PBEsol + Boltzmann transport with a constant mean free path predicts that Chevrel-phase Mo3Te4 (r2SCAN structure) (remark: not checked against measurements) has an orbital contribution to the transverse MR ratio (3-axis avg., B·λ = 100 T·nm) of 5.5 %, an orbital contribution to the transverse MR ratio (3-axis avg., B·λ = 1000 T·nm) of 120 %, a longitudinal orbital MR ratio [ρ(B) − ρ(0)]/ρ(0) at Bℓ = 100 T nm, three-axis mean of 2.9 % and a longitudinal orbital MR ratio [ρ(B) − ρ(0)]/ρ(0) at Bℓ = 1000 T nm, three-axis mean of 43 %.
r2SCAN+rVV10 on rescaled rev-vdW-DF2 geometries predicts that the P_Al defect 4.2 Å beneath the Al/Ni-terminated (110) surface of NiAl (remark: the same calculation in rev-vdW-DF2 missed its lab check on pure metals) has a ΔE for host + PH3(g) → host with P in place of one Al + 3/2 H2(g) + Al(s) of 1.09 eV.
transition-state theory on r2SCAN-D4//PBE0-D3(BJ) predicts that the gas-phase reaction GeH3(SiH3) → GeH2 + SiH4 (remark: not checked against measurements; the saddle lies below the separated products) has a log10(k∞/s⁻¹) at 200 °C of -3.2, a log10(k∞/s⁻¹) at 300 °C of 0.2 and a log10(k∞/s⁻¹) at 400 °C of 2.5.
HSE06 on r2SCAN geometries predicts that an O atom (bonded to 1 In, 1 Ga and 1 Zn; 3.02 Å from the defect) at an O vacancy holding two H (charge +2; as one H on metal and a hydroxyl; the missing O was bonded to 2 Ga and 1 Zn; nearest metals Ga at 2.0 Å, Zn at 2.1 Å, Ga at 2.5 Å, Ga at 3.1 Å and In at 3.4 Å) in InGaZnO4 in the amorphous state (remark: such values missed their lab check; a learned potential made the glass) has a ¹⁷O quadrupole coupling C_Q (eQV_zz/h) of 4.10 MHz.
HSE06-D3//r2SCAN+rVV10 gives O2 on hydroxyl-covered wurtzite ZnO (10-10) with μ1-OH, bridging OH and H2O densities of 3.0, 3.0 and 3.0 nm⁻², respectively (coverage 0.75 per nm², intact) (remark: not checked against measurements) an adsorption energy, negative when adsorption is favourable of -0.12 eV.
r2SCAN predicts that a Zn atom (bonded to 4 O; 2.45 Å from the defect) at interstitial H (charge +1; as a hydroxyl; nearest metals Zn at 2.4 Å, Zn at 2.4 Å, Zn at 2.5 Å, Ga at 2.6 Å and Ga at 2.7 Å) in amorphous ternary oxide containing gallium and zinc in a mole ratio of 1 to 1 (remark: such values missed their lab check; a learned potential made the glass; includes a lasting rearrangement of the glass) has a C_Q(⁶⁷Zn) of 15.1 MHz and an asymmetry parameter η of the electric field gradient tensor of 0.76.
optB88-vdW//rev-vdW-DF2 predicts that the reaction cyclo[CH(O)CHCHCHCHCH]* + O* → cyclo[CCHCH(O)CHCHCH]* + OH* on Ir(111) (remark: not checked against measurements) has a ΔE of reaction with adsorbates at infinite separation of 0.85 eV.
PBEsol on rescaled r2SCAN geometries gives a free-standing 0.23 nm thick (110) film of Nb (space group Im-3m) (1 atomic layer, 300 K, current along [1-1-1]) (remark: not checked against measurements) a ballistic-limit G/W of 7.43 G₀/nm, an area-normalized ballistic conductance of 2.48 ×10¹⁵ S/m², a ballistic conductance per area normalized to the bulk value of 1.29 and a σ/σ_bulk in the constant relaxation time approximation with τ = τ_bulk of 1.34.
B2GP-PLYP-D3(BJ)//ωB97X-D3(BJ) gives gaseous MoS2⁻ (quartet, anion of: molybdenum disulfide) (remark: the doublet is spin-contaminated, so the true gap may differ much) an electronic spin-state splitting E_doublet − E_quartet of 0.50 eV.
rev-vdW-DF2 predicts that atomic Cl adsorbed on Si-terminated MnP-type RhSi(011) (axes b < a < c) precovered with 3.8 (Cp) per nm² (1.58 nm² cell) (remark: the layer rearranges into a higher form than its reference, and a lower one may exist; the search may have missed a lower arrangement of the layer) has a minimum bond length from adsorbed-species chlorine to surface silicon of 2.16 Å.
ωB97X-D3(BJ) predicts that the reactant complex of the gas-phase silylation AlF3 + SiH2Cl2 → Al(SiHCl2)F2 + HF (singlet) has a S − S(separated reactants) at 298 K and 1 bar of -146.4 J/(mol K), a length of the extra aluminum-chlorine bond connecting the two reaction partners of 2.38 Å, an Al-Cl Mayer bond order (extra bond between the reactants) of 0.48 and a net charge of the first reactant fragment from Hirshfeld population analysis of -0.26 e.
transition-state theory on rev-vdW-DF2//r2SCAN+rVV10 predicts that the reaction [C4H9O3P]H* + MoCl5 → [C4H9O3P]MoCl4* + HCl at a full inhibitor layer of butylphosphonic acid (bound by BuPO3H2 + OH* → PC4H10O3* + H2O; 3.4 per nm²) on amorphous SiO2 surface bearing 4.1 OH groups per nm² (1.45 nm² cell, gas at 10 Pa) (remark: not checked against measurements; an unconfirmed saddle; one patch of a glass that a learned potential made; the slab has a lower form; with estimated vibrations) has an Arrhenius activation energy at 400 °C, relative to the adsorbed state of 0.52 eV, a decadic logarithm of the rate coefficient in s⁻¹ for reaction out of the adsorbed state at 400 °C of 8.3 and a log10 of the reaction probability per impingement at T = 400 °C of -5.4.
optB86b-vdW on r2SCAN geometries predicts that a neutral vacancy on the C sublattice in ZrC (zirconium(IV) carbide) (space group Fm-3m) (rich limits set by the pure elements or spontaneous vacancies, ignoring other compounds) (remark: not checked against measurements) has a formation energy under Zr-rich conditions of 0.00 eV and a formation energy under C-rich conditions of 1.19 eV.
r2SCAN+rVV10 gives a coherent epitaxial Ag film on Ir(111) a biaxial coherency strain relative to the film's own unstrained face-centered cubic (111) plane (positive in tension) of -6.0 %.
optB88-vdW//rev-vdW-DF2 predicts that the reaction Al(CH3)I2* → Al(CH3)I* + I* on Al-terminated Al3Ti(110) (remark: this method puts whole depositions too far uphill) has a ΔE of reaction with adsorbates at infinite separation of 0.04 eV.
ωB97M-V without VV10//ωB97X-D3(BJ) predicts that gaseous VMe3 (name: trimethylvanadium) (remark: not checked against measurements) has a mean electronic polarisability at zero frequency of 12.1 Å^3.
PBE0-D3(BJ)//ωB97X-D3(BJ) gives gaseous SiHFI2 (name: fluorodiiodosilane) a VIE of 9.55 eV and an adiabatic ionisation potential (AIP) of 9.39 eV.
rev-vdW-DF2 predicts that a supported Ag_2 cluster on a single layer of WSe2 (lowest form found, unreacted with the surface) (remark: the same calculation in r2SCAN+rVV10 missed its lab check) has an energy released per atom when isolated adatoms aggregate into the cluster (positive if exothermic) of 0.61 eV, a detachment energy of one atom to an isolated adatom of 1.22 eV, an excess energy per atom relative to the bulk metal of 1.57 eV and an Eb = (E_slab + n E_atom − E_cluster/slab)/n of 1.20 eV.
harmonic transition-state theory on optB88-vdW//rev-vdW-DF2 predicts that the reaction CH3NH2* → CH2NH2* + H* on Ru(0001) (remark: the same calculation in rev-vdW-DF2 missed its lab check on barriers) has a base-10 logarithm of the forward reaction rate constant in s⁻¹ at 200 °C of 5.1, a base-10 logarithm of the forward reaction rate constant in s⁻¹ at 300 °C of 6.4, a base-10 logarithm of the forward reaction rate constant in s⁻¹ at 400 °C of 7.3, a lg(k_rev/s⁻¹) at 300 °C, site-normalised, unit coverages of 5.5 and a reactive sticking coefficient at 300 °C (log10) of 0.0.
rev-vdW-DF2//r2SCAN+rVV10 predicts that atomic O adsorbed on a free monolayer of MoS2, with one top S in 16 missing (coverage 0.72 per nm²) (remark: not checked against measurements) has an adsorption energy, negative when adsorption is favourable of -7.29 eV and an adsorption energy E_ads, with ½ E(O2) as the adsorbate reference of -4.21 eV.
rev-vdW-DF2 gives the elementary step CH2CCH* + * → CHCCH* + H* on RuAl(100) with Al termination (remark: this method missed its lab check) a transition-state energy relative to the adsorbed reactant of 1.48 eV.
ωB97M-V//r2SCAN+rVV10 gives adsorbed SiH4 on amorphous Ta2O5 at an OH coverage of 4.7 groups per nm² (coverage 0.79 per nm², intact) (remark: not checked against measurements; one small patch, and a learned potential made the glass; the surface is metastable, as it has a lower form) an adsorption energy, negative when adsorption is favourable of -0.44 eV.
r2SCAN on r2SCAN+rVV10 geometries gives V-doped 2H-MoS2 (P63/mmc, 12.5% of Mo sites substituted, 2.3×10²¹ cm⁻³) (bulk layered crystal, periodic array of neutral dopants, at the undoped r2SCAN+rVV10 lattice, no spin-orbit coupling) (remark: not checked against measurements) a mean energy of the V d level in the valence band (above the valence band edge) of -0.920 eV, a bottom of the V d level in the valence band (above the valence band edge) of -1.25 eV, a top of the V d level in the valence band (above the valence band edge) of -0.490 eV, a filling of the V d level in the valence band of 83 % and a share on V of the V d level in the valence band of 29 %.
RPBE//r2SCAN+rVV10 gives hydroxylated monoclinic HfO2(-111), with 2.3 terminal OH and 2.3 bridging OH per nm², after adsorbing 1.5 HCl per nm² (1.31 nm² cell) a modification-induced vacuum level shift, measured against the potential deep inside the slab of 0.35 eV.